DFT results

Calculations on ordered Sn$_{0.5}$Ge$_{0.5}$Se [Cm] with r2SCAN with independent particles and HSE06's gap yield a photovoltaic efficiency limit for an absorber thickness of 100 nm of 5.3 %. Calculations on CuCdSbSe4 [I-4] with an independent-particle absorption spectrum (r2SCAN+rVV10, shifted to HSE06's gap) yield a photovoltaic efficiency limit for an absorber thickness of 100 nm of 23.8 %, a refractive-index anisotropy at 589 nm of 0.462, a real refractive index (589 nm) of 2.56 and a calculated absorption onset offset E$_{onset}$ − E$_g$ of 0.02 eV. Calculations on As1 I1 Se1 [P2$_1$/c] with an independent-particle absorption spectrum (r2SCAN+rVV10, shifted to HSE06's gap) yield a photovoltaic efficiency limit for an absorber thickness of 100 nm of 13.9 %, a refractive-index anisotropy at 589 nm of 1.124, a real refractive index (589 nm) of 3.67 and a calculated absorption onset offset E$_{onset}$ − E$_g$ of 0.10 eV. Calculations on Cl1 Sb1 Se2 Sn1 [R3m] with an independent-particle absorption spectrum (r2SCAN+rVV10, shifted to HSE06's gap) yield a photovoltaic efficiency limit for an absorber thickness of 100 nm of 26.6 %, a refractive-index anisotropy at 589 nm of 1.415, a real refractive index (589 nm) of 4.92 and a calculated absorption onset offset E$_{onset}$ − E$_g$ of 0.03 eV.